the aqueous cleavage of the Si-N bond of Si(NH2)2F-NHSiH3 (a cluster model of silicon nitride) by water (helped by acetic acid) (3 further explicit waters, etchant at 1 mol/L, associative path) was studied in ωB97M-V/SMD//B3LYP-D4 (remark: this method missed its lab check), where its electronic energy of the reactant complex relative to the separated reactants equals -41.2 kJ/mol, its electronic energy of the first transition state relative to the separated reactants (Si-O forms) equals -40.5 kJ/mol, its electronic energy of the first intermediate relative to the separated reactants (adduct) equals -66.4 kJ/mol, its electronic energy of the second transition state relative to the separated reactants (H transfer) equals -58.7 kJ/mol, its electronic energy of the second intermediate relative to the separated reactants (adduct) equals -101.7 kJ/mol and its electronic energy of the third transition state relative to the separated reactants (H transfer) equals -70.9 kJ/mol.
The reaction O-H* + Ru(cymene)(chd) → O-Ru(cymene)(chd·H)* (Ru(cymene)(chd) = (1,3-cyclohexadiene)(p-cymene)ruthenium) on Cu native-oxide surrogate, Cu₂O(100) with 5.6 bridging OH per square nanometer (1.43 nm² cell, gas at 10 Pa) was studied in transition-state theory on optB88-vdW//r²SCAN+rVV10 (remark: r2SCAN+rVV10 missed its lab check on sticking probabilities; a lower path may exist), where its log10 of the reverse rate constant in s⁻¹ (250 °C) equals 8.8.
Within RPBE//rev-vdW-DF2, CCHCHCHCHC* → CCHCHCCHC* + H* on Ru(0001) is found to have an activation barrier from the adsorbed reactant of 0.64 eV.
Within HSE06-D3(BJ)//r²SCAN+rVV10, the reaction O-[C4H12NSi]* + Ru(EtCp)2 → O-Ru(EtCp)* + [C4H12NSi]EtCp (Ru(EtCp)2 = bis(ethylcyclopentadienyl)ruthenium) at a full inhibitor layer of bis(dimethylamino)dimethylsilane (bound by SiMe2(NMe2)2 + H* → SiC4H12N* + C2H7N; 1.7 per nm²) on a-HfO₂ (6.7 OH/nm²) (1.19 nm² cell) (remark: not checked against measurements; from a constrained structure, not a true saddle; one patch of a glass that a learned potential made) is found to have a transition-state energy (relative to the separated reactants) of 4.66 eV and an activation barrier (from the adsorbed state) of 5.56 eV.
Within DFT-r2SCAN, an In atom (bonded to 5 O; 3.69 Å from the defect) at an O vacancy holding one H (charge -1; as H on metal; the missing O was bonded to 2 In and 2 Zn; nearest metals Ga at 1.6 Å, In at 1.6 Å, Zn at 2.1 Å, Ga at 3.2 Å and Zn at 3.4 Å) in amorphous In-Ga-Zn oxide (In:Ga:Zn = 3:1:1) (remark: such values missed their lab check, which had only other elements; a learned potential made the glass; it may ionize in a larger cell; metals trap two of the electrons, and in HSE06 such forms are almost never as stable as charge +1) is found to have a quadrupole coupling C_Q of ¹¹⁵In of -231 MHz and a field-gradient asymmetry η of 0.62.
the gas-phase dissociative electron attachment e⁻ + BHMeCl → BHCl + CH3⁻ was studied in ωB97M-V//ωB97X-D3(BJ) (remark: not checked against measurements), where its thermochemical threshold energy at 0 K equals 4.53 eV.
Within r²SCAN on r²SCAN+rVV10 geometries, one H2 molecule in Nb₂O₅ in the amorphous state (at one cell's lowest site, centred 2.46 Å from the nearest atom of the undisturbed glass, closest contact H to Nb 2.46 Å) (remark: not checked against measurements; a learned potential made the glass) is found to have a solution energy (from the free gas, negative if bound) of -0.06 eV.
Within transition-state theory on rev-vdW-DF2//r²SCAN+rVV10 (no better than guessing on published processes), the initial uptake of TiBr4 with no inhibitor on Si(100)-(2×1) with H-Si-Si-H dimers versus OH-terminated amorphous SiO₂ (4.1 groups/nm²) (precursor at 10 Pa) (remark: this method missed its lab check on sticking probabilities; first steps on ideal surfaces, not a film's selectivity; one patch of a glass that a learned potential made; the limits are for a further step that takes 1 s or no time; the reference surface relaxed to a lower form; the slab has a lower form; this approach missed its lab check on selectivity; uptake on SiO2 is rough) is found to have a lower limit of log10 of the uptake rate on H-terminated Si over that on SiO2 (250 °C) of -12.8, a lower limit of log10 of the uptake rate on H-terminated Si over that on SiO2 (400 °C) of -9.9, a lower limit of log10 of the uptake rate on H-terminated Si over that on SiO2 (550 °C) of -8.0, a upper limit of log10 of the uptake rate on H-terminated Si over that on SiO2 (250 °C) of -7.6, a upper limit of log10 of the uptake rate on H-terminated Si over that on SiO2 (400 °C) of -5.8 and a upper limit of log10 of the uptake rate on H-terminated Si over that on SiO2 (550 °C) of -4.7.
the formation of 2 NH₂* from N₂H₄* on Rh(111) with acac preadsorbed at an areal density of 1.3 nm⁻² (1.57 nm² cell, acac: acetylacetonate) was studied in harmonic transition-state theory on rev-vdW-DF2 (remark: this method missed its lab check on clean surfaces' barriers; any barrier to entering the layer is left out), where its log10 of the reaction probability per collision from the gas (300 °C, if the layer doesn't block it) equals 0.0.
C on O's site next to C on O's site in α-quartz SiO2 (space group P3221) (charge +1, spin 1/2, about C1 symmetry, nucleus: O with 2 Si at 1.59 to 1.62 Å, 3.78 Å from the atom with the most spin) was studied in PBEsol on HSE06 geometries (remark: this charge is never the stable one), where its isotropic ¹⁷O hyperfine coupling a equals -15.3 MHz, its axial ¹⁷O hyperfine coupling b (A∥ = a + 2b) equals -2.23 MHz, its quadrupole coupling eQVzz/h of ¹⁷O equals -5.07 MHz and its net spin on the atom (in its Voronoi cell) equals 0.014 electrons.
Within r²SCAN+rVV10, H₂Se adsorbed on the hydroxylated (0001) surface of α-Al₂O₃, with 15.3 bridging OH groups per nm² (coverage 0.73 per nm², intact) is found to have a deformation energy of the surface of 0.04 eV, a deformation energy of the adsorbate of 0.03 eV, an interaction energy of the deformed adsorbate and surface of -0.51 eV, a nonlocal dispersion term of the adsorption energy of -0.15 eV, a zero-point energy change on adsorption of 0.05 eV and a highest harmonic wavenumber of the adsorbate of 2416 cm-1.
Within B2GP-PLYP-D3(BJ)//ωB97X-D3(BJ), the gas-phase dissociative ionization e⁻ + Si(NMe2)3(OiPr) → Si(NMe2)3 + OiPr⁺ (rearranged) + 2 e⁻ (remark: not checked against measurements) is found to have a thermochemical threshold energy at 0 K of 10.88 eV.
An O atom (neighbours Ga at 1.85 Å (which has 3 O), Zn at 2.02 Å (4 O), In at 2.14 Å (5 O); 2.65 Å from the defect) at an O vacancy (charge +1; the missing O was bonded to 2 Ga and 1 Zn; nearest metals Ga at 1.7 Å, Ga at 2.2 Å, Ga at 3.1 Å, Zn at 3.3 Å and Zn at 3.4 Å) in amorphous In-Ga-Zn oxide (In:Ga:Zn = 1:1:2) was studied in DFT-r2SCAN (remark: not checked against measurements; a learned potential made the glass; this form is never the stable one in HSE06), where its isotropic ¹⁷O hyperfine coupling equals -49.3 MHz, its principal ¹⁷O hyperfine value (smallest in size) equals -42.2 MHz, its principal ¹⁷O hyperfine value (middle in size) equals -42.4 MHz and its principal ¹⁷O hyperfine value (largest in size) equals -63.3 MHz.
Within rev-vdW-DF2, Ni/Si-terminated NiSi(111) with one Ni atom 4.0 Å below the surface replaced by Cu (axes b < a < c) (remark: this method missed its lab check on pure metals) is found to have a substitution energy (Cu taken from solid Cu, Ni returned to ferromagnetic solid Ni) of 1.25 eV.
Within LAK on r²SCAN geometries, an In atom (bonded to 5 O; 3.68 Å from the defect) at interstitial H (charge +1; as a hydroxyl; nearest metals Ga at 2.4 Å, In at 2.6 Å, In at 2.9 Å, In at 2.9 Å and In at 3.1 Å) in a-InGaZnO (In:Ga:Zn = 3:2:1) (remark: such values missed their lab check, which had only other elements; a learned potential made the glass; includes a lasting rearrangement of the glass) is found to have a quadrupole coupling C_Q of ¹¹⁵In of -398 MHz.
gaseous AlCl(NH2)2 (name: diamidochloroaluminium) was studied in binary-encounter-Bethe (BEB) theory on Hartree-Fock orbitals with an ωB97M-V threshold (remark: not checked against measurements), where its peak total electron-impact ionization cross section equals 10.8 Å² and its electron energy at the peak of the ionization cross section equals 72 eV.
BHCl₂_ads on molybdenum (111) was studied in rev-vdW-DF2 (remark: this method missed its lab check), where its adsorption energy (negative if bound) equals -2.50 eV and its formation energy (against HCl(g), BH3(g) and H2(g)) equals -4.29 eV.
Within ωB97M-V//ωB97X-D3(BJ), the insertion MoOCl₄(g) + SiCl₂(g) → MoO(SiCl₃)Cl₃(g) (remark: this method missed its lab check on transition metals' reaction enthalpies) is found to have a reaction enthalpy at 298 K of -198.2 kJ/mol, a Gibbs energy of reaction at 100 °C and 1 bar of -134.0 kJ/mol, a Gibbs energy of reaction at 200 °C and 1 bar of -116.0 kJ/mol, a Gibbs energy of reaction at 300 °C and 1 bar of -98.0 kJ/mol and a Gibbs energy of reaction at 400 °C and 1 bar of -80.1 kJ/mol.
Within LAK on r²SCAN geometries, an In atom (bonded to 5 O; 3.98 Å from the defect) (the lower in coupling of 2 such) at an O vacancy (charge 0; the missing O was bonded to 2 In and 1 Ga; nearest metals In at 1.6 Å, In at 1.8 Å, Ga at 2.8 Å, In at 3.2 Å and In at 3.9 Å) in a-InGaZnO (In:Ga:Zn = 4:1:1) (remark: such values missed their lab check, which had only other elements; a learned potential made the glass; includes a lasting rearrangement of the glass; the sign means little, as η is near 1) is found to have a quadrupole coupling C_Q of ¹¹⁵In of -308 MHz.
m-phase Hf₀.₅Zr₀.₅O₂ (P21/c) with a germanium content of 6.25% of all cations (clamped to the polar phase's (001) plane at -1% biaxial strain, in its own lowest orientation, one quasi-random Hf15Zr15Ge2O64 cell) was studied in r²SCAN+rVV10, where its effective coordination number of O equals 3.3 and its mean bond length of O equals 2.108 Å.
Within HSE06-D3(BJ)//r²SCAN+rVV10, the ligand transfer F* + HI → I* + HF, which hands I to a top Zn atom (originally bonded to 4 F and 1 O) on (101̄0) surface of fluorinated wurtzite-type ZnO, 11.9 F atoms/nm² (1.34 nm² cell) (remark: not checked against measurements; the surface is metastable, as it has a lower form) is found to have an adsorption energy before reaction (negative if bound) of -0.41 eV, a reaction energy (from the separated reactants to the separated products) of -1.00 eV, a reaction energy (from the separated reactants to the adsorbed products, before desorption) of -1.11 eV and a desorption energy of the gaseous product of 0.11 eV.
Within r²SCAN+rVV10 on r²SCAN geometries, Li_i in a-SiBCN:H (8% H) (charge +1, mean over cells) (remark: not checked against measurements; the glass is a bond-switching model; the guest binds to a flaw of the glass in some cells) is found to have a barrier to migrate 10 Å from its lowest site of 1.20 eV.
An O atom (bonded to 2 In and 1 Ga at 1.80 to 2.08 Å) in a-InGaZnO (In:Ga:Zn = 1:3:2) (defect-free, quenched sample 5) was studied in LAK on r²SCAN geometries (remark: such values missed their lab check; a learned potential made the glass), where its quadrupole coupling C_Q of ¹⁷O equals 4.86 MHz.
The removal of one surface atom as SiF4(g) on Si(110) bearing one H per top Si atom, following adsorption of 4.8 HF per nm² (1.25 nm² cell) was studied in RPBE//r²SCAN+rVV10 (remark: not checked against measurements; a rebuilt layer, which a real surface needn't reach; an upper bound), where its removal energy (at the easiest site found, with any ligands taken from the surface) equals 1.62 eV.
the gas-phase electron-impact dissociative ionization RuI₂(CO)₂ + e⁻ → I⁺ + RuI(CO)₂ + 2e⁻ was studied in r²SCAN-D4//ωB97X-D3(BJ) (remark: not checked against measurements; includes a large, rough spin-orbit shift), where its thermochemical threshold energy at 0 K equals 12.61 eV.
C₂H₄ on Al-terminated RuAl(100) was studied in optB88-vdW//rev-vdW-DF2 (remark: the same calculation in rev-vdW-DF2 missed its lab check), where its adsorption energy (negative if bound) equals -1.02 eV and its formation energy (against CH4(g) and H2(g)) equals 1.30 eV.
the second transition state in the aqueous cleavage of the Si-N bond of Si(OH)3-NH2 (a cluster model of silicon nitride) by water (helped by NH4⁺) (3 further explicit waters, etchant at 1 mol/L, associative path; at this point: 2 H transfers) was studied in ωB97M-V/SMD//B3LYP-D4, where its Si-N Wiberg bond order (bond to the leaving group) equals 0.44, its intrinsic atomic orbital charge on the central Si equals 1.87 e and its intrinsic atomic orbital charge on the leaving N equals -0.77 e.
Tetrakis(dimethylamido)hafnium adsorbed on bare WC(0001), ending in W (0.88 nm² cell) was studied in r²SCAN+rVV10, where its change in the cell's dipole moment on adsorption (positive if its positive end points outward) equals 0.95 e Å, its change in work function on adsorption equals -1.96 eV, its zero-point correction to the adsorption energy equals 0.04 eV and its harmonic entropy of adsorption (250 °C, 1 bar) equals -312 J/(mol K).
interstitial B at the metastable form of the coincidence interface of Al-terminated θ-CuAl2(001) with N-terminated WC-type TaN(0001) (one solute atom per 1.08 nm², matched at 3:15 surface cells, rotated by 15°, TaN strained by 0.1% and -3.7%) was studied in DFT-r2SCAN (remark: this method missed its lab check; an idealized interface, with no sites tried inside the TaN; the clean interface may be only metastable; a lower structure may exist; the fracture surfaces are metastable; the conductor would break within itself first), where its Rice-Wang change in the work of separation per solute atom (negative if embrittling) (solute on the TaN fracture surface) equals -2.53 eV and its change in the work of separation per area (solute on the TaN fracture surface) equals -0.38 J/m².
transition state 1 in the aqueous-phase Si–O scission of the SiO₂ model cluster Si(OSiH₃)₂F-OSiH₃ by H₂SO₄ (3 further explicit waters, etchant at 1 mol/L, its parts already together, associative path; at this point: Si-O forms) was studied in B3LYP-D4/C-PCM, where its Si-O distance (bond to the leaving group) equals 1.639 Å, its magnitude of the imaginary frequency equals 89 cm-1, its Si-O distance (forming bond) equals 2.200 Å and its angle between the forming bond and the bond to the leaving group equals 80 degrees.
The reaction C2H3O2* → CH3* + CO2 at a full inhibitor layer of acetic acid (bound by AcOH → C2H3O2* + ½ H2; 6.7 per nm²) on bare copper(111) (1.48 nm² cell) was studied in optB88-vdW//r²SCAN+rVV10 (remark: r2SCAN+rVV10 missed its lab check on layers' densities and losses; a surface atom is also pulled from its site), where its activation barrier equals 2.33 eV.
The reaction N-H* + SiMe3(NMe2) → N-SiMe3* + HNMe2 (SiMe3(NMe2) = (dimethylamino)trimethylsilane) on a-Si₂N₂O surface with 1.7 NH₂ nm⁻², 3.4 OH nm⁻² and 3.4 NH nm⁻² (1.18 nm² cell, gas at 10 Pa) was studied in transition-state theory on ωB97M-V//r²SCAN+rVV10 (remark: r2SCAN+rVV10 missed its lab check on sticking probabilities; its edge-sharing tetrahedra may be unusually reactive; one patch of a glass that a learned potential made; the slab has a lower form; with estimated vibrations), where its log10 of the net rate per site in s⁻¹, ignoring competing reactions (150 °C) equals -7.9, its log10 of the net rate per site in s⁻¹, ignoring competing reactions (250 °C) equals -6.9, its log10 of the net rate per site in s⁻¹, ignoring competing reactions (350 °C) equals -6.2 and its log10 of the net rate per site in s⁻¹, ignoring competing reactions (450 °C) equals -5.7.